First-principles data

CCSD(T) with measured sublimation enthalpies and rev-vdW-DF2's formation energy of the solid run on reaction 3 Ir(C2H4)2Cp(g) + 5 SiH3CH3(g) → Ir3Si5(s) + 3 CpH(g) + 17/2 C2H4(g) + 17/2 H2(g) finished: reaction enthalpy at 298 K = -1.12 eV
RPBE//r2SCAN+rVV10 run on Si(001)-2×1 surface with a single subsurface Sn atom beneath the reactive site, otherwise clean, reaction Cl* + H* → HCl(g) (recombinative desorption) at the two atoms of one dimer (Si-Cl and Si-H), surface cell area 2.36 nm² (remark: r2SCAN+rVV10 missed its lab check on barriers; the saddle may be that of another motion) finished: activation barrier = 2.32 eV, reverse barrier (from the adsorbed products) = 0.00 eV, overall barrier (largest rise from any state to a later one, desorption included) = 2.32 eV
ωB97M-V/SMD//B3LYP-D4 with 12 explicit outer waters run on Ca(NH3)(H2O)7²⁺ (aq), singlet, square-antiprismatic coordination finished: total intrinsic atomic orbital charge on the outer waters = 0.47 e
rev-vdW-DF2 run on pyridine adsorbed on TiN(111), with a full layer of O in the places of the next N, and H on one O in three, molecular adsorbate, areal density 1.08 nm⁻² (remark: not checked against measurements; an idealized termination) finished: adsorption energy (negative if bound) = -0.78 eV
detailed balance with unit sticking on r2SCAN+rVV10//rev-vdW-DF2 run on CH3NH2 adsorbed on Mo(321) (remark: the same calculation in rev-vdW-DF2 missed its lab check on binding energies) finished: log10 of the desorption rate constant in s⁻¹ (200 °C) = 1.2, log10 of the desorption rate constant in s⁻¹ (300 °C) = 3.7, log10 of the desorption rate constant in s⁻¹ (400 °C) = 5.5
rev-vdW-DF2//r2SCAN+rVV10 run on hydroxylated MgO(111), with 13.1 bridging OH per nm², etch step *Mg + *OH + HCl(g) → *Mg-Cl + H2O(g) (HCl turning OH into H2O), 0.91 nm² supercell (remark: not checked against measurements; a barrierless path may exist; a higher saddle may lie on the way; the saddle covers only a later part of the step; the saddle may be that of another motion) finished: activation barrier (from the start of the path) = 0.78 eV, transition-state energy (relative to the separated reactants) = -0.26 eV, overall barrier (largest rise from any state to a later one, desorption included) = 0.78 eV
ωB97M-V//ωB97X-D3(BJ) run on the gas-phase dissociation GeF2⁻ → GeF + F⁻ (remark: not checked against measurements) finished: dissociation energy at 0 K = 3.01 eV
r2SCAN+rVV10 run on bond-switching model of amorphous SiO2 at normal density, one NH3 molecule, transition state at a single cell's bottleneck: centre to nearest atom of the empty glass 1.94 Å, ring composition 7 Si and 7 O, shortest guest–glass separation H···O 1.79 Å (remark: the glass is a bond-switching model) finished: Bader charge of the molecule = 0.05 e, longest bond length in the molecule = 1.026 Å, largest displacement of an atom of the glass = 0.54 Å, strain energy of the glass = 1.73 eV
HSE06-D3(BJ)//r2SCAN+rVV10 run on amorphous Si3N4 with 4.3 NH2 and 4.3 NH per nm², reaction [C4H7O2]* + HfCl4 → Cl* + [C4H7O2]HfCl3 at a full inhibitor layer of butanoic acid (bound by nPrCOOH + NH2* → C4H7O2* + NH3; 4.3 per nm²), 1.16 nm² cell (remark: not checked against measurements; its edge-sharing tetrahedra may be unusually reactive; one patch of a glass that a learned potential made; the separated products may be too high; the slab has a lower form) finished: reaction energy (from the separated reactants to the separated products) = 0.16 eV
PBEsol on r2SCAN geometries run on molybdenum monocarbide (space group P-6m2), dissolved Al, chemical potentials bounded by the elemental phases or spontaneous vacancy formation, competing compounds not considered (remark: the same calculation in r2SCAN missed its lab check; this route is in doubt) finished: equilibrium activation energy of diffusion by C vacancies, from its most stable site (Mo-rich) = 5.66 eV, equilibrium activation energy of diffusion by C vacancies, from its most stable site (C-rich) = 7.01 eV
HSE06 on r2SCAN geometries run on interstitial Na in amorphous Ta3N5, q = +1 e, averaged over the simulation cells (remark: not checked against measurements; a learned potential made the glass) finished: barrier to migrate 10 Å from its lowest site = 3.92 eV
ωB97M-V/SMD//B3LYP-D4 run on wet-etch step in which aqueous F⁻ breaks the Si-O bond of the SiO2 cluster model Si(OSiH3)(OH)F-OSiH3, plus 3 explicit H2O, etchant conc. 1 M, proceeding associatively (remark: this method missed its lab check) finished: electronic energy of the reactant complex relative to the separated reactants = -56.5 kJ/mol, electronic energy of the first transition state relative to the separated reactants (Si-F forms) = -57.1 kJ/mol, electronic energy of the intermediate relative to the separated reactants (adduct) = -78.7 kJ/mol, electronic energy of the second transition state relative to the separated reactants (Si-O breaks) = -9.2 kJ/mol, electronic energy of the product complex relative to the separated reactants = -73.3 kJ/mol